crystal  case  theory  remark  Bader atomic charge of Co at the migration starting point [e]  net spin moment at the start of migration [Bohr magnetons]  NN distance of Co (initial state, IS, of the migration path) [Å]  network deformation energy of the glass in the initial configuration of the diffusion hop [eV]
Co interstitial in a-GeS₂  charge 0, mean over cells  DFT (r2SCAN)  a learned potential made the glass; the guest binds to a flaw of the glass in some cells  0.78  2  2.24  1.48